Computed values

At the DFT-PBEsol level, ordered Na0.75Li0.25N3 [C2/m] shows a hole effective mass m_h* harmonically averaged over directions of 2.217 m0 and an alloy formation enthalpy from the C2/m parent compounds LiN3 and NaN3 of 10.55 meV/atom.
According to DFT (LDA), a sheet of Sb2S3 [P21/m] (2 layers) has a hole effective mass m_h* harmonically averaged over directions of 1.206 m0.
According to DFT (r2SCAN), CsRbH2Br3Cl [C2] (remark: doubtful) has a hole effective mass m_h* harmonically averaged over directions of 1.254 m0.
According to DFT-PBEsol, Hg2Mg2Zn2SSe5 [Cm] has a hole effective mass m_h* harmonically averaged over directions of 0.246 m0 and an alloy formation enthalpy from the Cm parent compounds Hg2Zn4SSe5 and Hg2Mg4SSe5 of 6.178 meV/atom.
According to DFT-PBEsol, ordered In0.3Ga0.5Al0.2P0.6As0.4 [C2] (remark: doubtful: it relaxed to a cell whose proportions differ from the given one's by over 8%) has a hole effective mass m_h* harmonically averaged over directions of 0.165 m0 and an alloy formation enthalpy from the I-4m2 parent compounds In4AlP3As2 and Ga4AlP3As2 of 13.32 meV/atom.
At the MGGAC level, a 2D sheet of Hf2ZrS4Se2 [Cm] (layer count 2) shows a hole effective mass m_h* harmonically averaged over directions of 0.270 m0.
According to rev-vdW-DF2, AsP5 [Cm] (remark: doubtful: the gap is so narrow that the bands may be inverted) has a hole effective mass m_h* harmonically averaged over directions of 0.425 m0.
At the WC level, PbTi2O5 [Pmmn] shows a hole effective mass m_h* harmonically averaged over directions of 1.742 m0.
At the r2SCAN+rVV10 level, LaMnSbO6 [P312] shows a hole effective mass m_h* harmonically averaged over directions of 2.790 m0 and a highest spin magnetic moment among all atomic sites of 2.814 μ_B.
At the DFT-PBEsol level, CaPb2O5 [P-1] (remark: doubtful) shows a hole effective mass m_h* harmonically averaged over directions of 1.919 m0.
According to DFT (r2SCAN), Cu2O3 [Fdd2] (remark: doubtful) has a hole effective mass m_h* harmonically averaged over directions of 6.917 m0.
According to r2SCAN+D3(BJ), a 2D sheet of ordered HfS1.4Se0.6 [Cm] (layer count 2) has a hole effective mass m_h* harmonically averaged over directions of 0.253 m0.